Simulation summary

Formula & Space group & Case & Method & Remark & Result \\
\hline
bare (0001) face of beta-Si3N4 & - & Cl atom (bonded to Si of the surface; Cl-surface Si 2.05 Å) of the adsorbed product of the step HfCl3* → HfCl2* + Cl* (earlier: HfCl4 dissociates at its bond to Cl), θ = 0.67 nm⁻² & r2SCAN ΔSCF on r2SCAN+rVV10 geometries & not checked against measurements; the surface is metastable, as it has a lower form; the product may have lower forms & core-level Cl 2p3/2 binding-energy shift (relative to Cl bonded to Hf in gaseous HfCl4) -2.22 eV; initial-state part of the Cl 2p3/2 shift (relative to Cl bonded to Hf in gaseous HfCl4) -1.28 eV; final-state (screening) part of the Cl 2p3/2 shift (relative to Cl bonded to Hf in gaseous HfCl4) -0.94 eV \\
Al2O3-covered Si(001) & - & O atom (bonded to 1 Si at 1.66 Å and 2 Al at 1.93 to 1.97 Å; 0.9 Å into the amorphous Al2O3 from the interface) in a stack & r2SCAN ΔSCF on HSE06 geometries & atoms' shifts narrowly missed their lab check; one small model of the interface & core-level O 1s binding-energy shift (relative to the mean line inside the amorphous Al2O3) -0.32 eV \\
HfO2:Zr in the polar orthorhombic phase at 75% cation substitution, the dopants filling adjacent (010) cation planes in turn & - & zero external stress, Zr24Hf8O64 periodic cell, one domain, index 1 for the long axis and 3 for the polar axis, pointing along P relative to fluorite & LDA & not checked against measurements & elastic constant C11 412 GPa; elastic constant C22 401 GPa; elastic constant C33 380 GPa; elastic constant C23 135 GPa; elastic constant C13 131 GPa; elastic constant C12 169 GPa \\
polar o-phase (Pca21) Hf0.25Zr0.75O2 containing uncompensated O vacancies at a site concentration of 6.25% & - & zero stress, one Zr24Hf8O60 special quasirandom structure (SQS) & PBEsol & not checked against measurements & Hill bulk modulus 194 GPa; Hill shear modulus 98 GPa \\
B4 OZn & - & N–S complex (N_O–S_O), charge -1, atom: Zn with 1 N at 1.90 Å, 2 O at 2.00 to 2.01 Å and 1 S at 2.27 Å, 1.9 Å from the defect & PBEsol ΔSCF on r2SCAN geometries & such values missed their lab check, which had only other elements & core-level Zn 2p binding-energy shift (relative to the perfect crystal) -0.75 eV \\
hexagonal GaN & - & La-for-Ga substitution, defect charge q = 0, orientation-averaged & HSE06 (partly with r2SCAN force constants) + T-matrix and Boltzmann transport & the same calculation in r2SCAN missed its lab check; from a small supercell, whose images affect the defect strongly & lattice thermal conductivity at 300 K (1e17 defects/cm³) 237 W/(m K); lattice thermal conductivity at 300 K (1e18 defects/cm³) 226 W/(m K); lattice thermal conductivity at 300 K (1e19 defects/cm³) 182 W/(m K); lattice thermal conductivity at 300 K (1e20 defects/cm³) 92.4 W/(m K); lattice thermal conductivity at 300 K (1e21 defects/cm³) 29.2 W/(m K) \\
bare Ru(0001) & - & reaction [C5H7O2]* + MoCl5 → Cl* + [C5H7O2]MoCl4* at a full inhibitor layer of acetylacetone (enol) (bound by Hacac → C5H7O2* + ½ H2; 2.5 per nm²), 1.57 nm² cell & optB88-vdW//r2SCAN+rVV10 & not checked against measurements; from a constrained structure, not a true saddle; the top may be a constrained point on the way into the layer & transition-state energy (relative to the separated reactants) -1.24 eV \\
bare (111)-oriented aluminum surface & - & surface Al atom (bonded to 3 Al, and to 2 F of the adsorbate; 1.3 Å above the adsorbate-free surface's top heavy atom) beside the adsorbed product of the step MoF6 → MoF5* + F*, θ = 0.91 nm⁻² & RPBE ΔSCF on r2SCAN+rVV10 geometries & its lab check passed, but had no case like this; the product may have lower forms & core-level Al 2p3/2 binding energy (from the Fermi level, calibrated to one measured line) 73.87 eV; core-level Al 2p3/2 binding-energy shift (relative to the substrate's own line) 1.22 eV \\
HfSiSe & P4/nmm & r2SCAN structure & PBEsol + Boltzmann transport with a constant mean free path & not checked against measurements & transverse orbital magnetoresistance Δρ/ρ (averaged over three axes, with field times mean free path at 100 T nm) 4.9 %; transverse orbital magnetoresistance Δρ/ρ (averaged over three axes, with field times mean free path at 1000 T nm) 150 %; longitudinal orbital magnetoresistance Δρ/ρ (averaged over three axes, with field times mean free path at 100 T nm) 3.1 %; longitudinal orbital magnetoresistance Δρ/ρ (averaged over three axes, with field times mean free path at 1000 T nm) 41 % \\
TiAl thermal ALD (TiBr4 → AlH(CH3)2) on Al-terminated gamma-TiAl(110) & - & doses: 10 Pa for 2 s then 100 Pa for 10 s, with 5 s purges & a mean-field microkinetic model on optB88-vdW//rev-vdW-DF2 (worse than guessing on published processes) & this model missed its lab check; some by-products' volatility is assumed; saturation is unsure, as dense layers rebuild the surface; the cycles deposit an excess of the co-reactant's metal, with solid C favoured; the co-reactant alone keeps depositing its own metal & net Al growth per cycle (400 °C) 97 atoms/nm²; net Ti growth per cycle (400 °C) 0.00 atoms/nm² \\
SiCl3CH2CHCH2 adsorbed on the Co/Si termination of CoSi(100) & - & - & rev-vdW-DF2 & an adsorbed state has a lower form, perhaps behind a barrier & zero-point energy change on adsorption 0.03 eV; net Bader charge on the adsorbate -0.23 e; work function change on adsorption (one adsorbate per 1.17 nm²) -0.46 eV; highest harmonic wavenumber of the adsorbate 3079 cm-1 \\
gas-phase ligand exchange between HfI4 and Al(CH3)2Cl to form HfClI3 and Al(CH3)2I & - & - & ωB97X-D3(BJ) & - & reaction entropy at 298 K and 1 bar 17.3 J/(mol K); zero-point contribution to the reaction enthalpy 0.2 kJ/mol \\
hydroxylated bixbyite Y2O3(111), with 3.1 bridging OH per nm² & - & Cl atom (in ClMoO2; bonded to Mo) of the adsorbed product of the step O-H* + MoO2Cl2 → O-MoO2Cl* + HCl, coverage 0.52 per nm² & r2SCAN on r2SCAN+rVV10 geometries & the product may have lower forms; less sure, as electrons probably drifted into a level that the hole pulls down & Bader charge of Cl (with the core hole, counting its charge) 0.13 e; adsorbate's gain of Bader electrons with the core hole (which overstates the charge transfer) 0.30 \\
near-interface V_N, Si3N4 on the polar faces of GaN & - & a-Si3N4/GaN(0001) Ga-face, interface 1, 1.5 Å into the a-Si3N4, site bonded to 1 Ga and 2 Si & HSE06 & one site in one model; the defect moves or rebonds away from this site; this method missed its lab check & effective correlation energy U (charge 0) -0.54 eV \\
3-layer stack of WSi2N4 in AbBcBbA CaAbAaC AbBcBbA stacking & - & stacking order: bottom → top, anions: uppercase & r2SCAN+rVV10 & not checked against measurements & share of the conduction band minimum on layer 2 from the bottom 0.00 %; share of the conduction band minimum on layer 3 from the bottom 50 % \\
diamond cubic Si & Fd-3m & Be on Si's site, net spin 1 μB at charge -1 and 0 μB at charge -2 & HSE06 & such barriers missed their lab check, and real ones can be far lower & classical capture barrier from the configuration-coordinate curves (electron capture at charge -1) 0.36 eV \\
CuS2 & Pnnm & - & PBEsol + Boltzmann transport & the same calculation in r2SCAN missed its lab check & electron mean free path at 295 K, as ρλ over the phonon-limited resistivity (along a) 6.14 nm; electron mean free path at 295 K, as ρλ over the phonon-limited resistivity (along b) 6.31 nm; electron mean free path at 295 K, as ρλ over the phonon-limited resistivity (along c) 6.02 nm; current-weighted electron mean free path at 295 K (along a) 6.53 nm; current-weighted electron mean free path at 295 K (along b) 6.58 nm; current-weighted electron mean free path at 295 K (along c) 6.56 nm \\
transfer of one CH3C(CH2)CH3 ligand from adsorbed Ir(CH3C(CH2)CH3)(CO)3 onto the Al/Ir-terminated IrAl(110) surface to leave adsorbed Ir(CO)3 & - & - & rev-vdW-DF2 & this method missed its lab check; no saddle, and the path may rise further & energy of the proposed path's top above the adsorbed reactant 0.13 eV \\
pristine AlN (10-10) facet & - & surface Al atom (bonded to 3 N, and to N of the adsorbate; 0.1 Å below the adsorbate-free surface's top heavy atom) beside reacted SiMe3(NMe2) (split into C4H12NSi (on Al and N) and CH3 (on Al)), θ = 1.08 nm⁻² & r2SCAN on r2SCAN+rVV10 geometries & other products may be lower & Bader charge of Al (ground state) 2.39 e; Bader charge of Al (with the core hole, counting its charge) 2.69 e \\
the reaction cyclo[CH(O)CH2CH2CHCHCH2CH2CH]* → cyclo[C(O)CH2CH2CHCHCH2CH2CH]* + H* on Cu(111) & - & - & RPBE//rev-vdW-DF2 & not checked against measurements & reaction energy (each species adsorbed separately) 0.03 eV \\
OH-terminated amorphous Al2O3 (7.2 OH nm⁻²) & - & (tert-butyl)(dimethylamino)dimethylsilane adsorbed, 1.11 nm² periodic slab model & transition-state theory on rev-vdW-DF2//r2SCAN+rVV10 & not checked against measurements; one patch of a glass that a learned potential made; the slab has a lower form & Arrhenius activation energy of molecular desorption (250 °C) 0.89 eV; log10 of the rate constant of molecular desorption in s⁻¹ (150 °C) 8.5; log10 of the rate constant of molecular desorption in s⁻¹ (250 °C) 10.5; log10 of the rate constant of molecular desorption in s⁻¹ (350 °C) 11.9; log10 of the rate constant of molecular desorption in s⁻¹ (450 °C) 12.8 \\
BN & F-43m & Sn-for-B substitution, chemical potentials referenced to the elemental phases & r2SCAN with HSE06 band edges & not converged with the cell's size; not checked against measurements & formation energy with Fermi level in mid gap 10.94 eV; most stable charge with Fermi level in mid gap 1 e \\
hydrogenated amorphous silicon nitride (a-SiN:H, 20 at.% H, Si44N62H26 supercell) & - & one CO molecule, single-cell bottleneck, center-to-nearest-atom distance 1.47 Å in the pristine glass, closest approach 1.99 Å between C and H, evaluated at the transition state & r2SCAN+rVV10 & the glass is a bond-switching model; for the intact gas, which may also react with the glass; what the saddle joins is unconfirmed & harmonic wavenumber of the guest with the glass held still (highest mode) 2000 cm-1; harmonic wavenumber of the guest with the glass held still (2nd highest mode) 420 cm-1; harmonic wavenumber of the guest with the glass held still (3rd highest mode) 350 cm-1; harmonic wavenumber of the guest with the glass held still (4th highest mode) 290 cm-1; harmonic wavenumber of the guest with the glass held still (5th highest mode) 250 cm-1 \\
2H-MoS2 (P63/mmc) with Nb on 4.17% of the Mo sites (7.7×10²⁰ cm⁻³) & - & bulk layered crystal, periodic array of neutral dopants, at the undoped r2SCAN+rVV10 lattice, no spin-orbit coupling & r2SCAN on r2SCAN+rVV10 geometries & not checked against measurements & band velocity relative to the undoped band's (corrected for the array's band folding, at the Fermi surface) 0.97; spectral weight kept by the unfolded band (at the Fermi surface) 89 %; share of the band on Nb (at the Fermi surface) 5.3 %; share of the band on the replaced atom before doping (at the Fermi surface) 2.9 % \\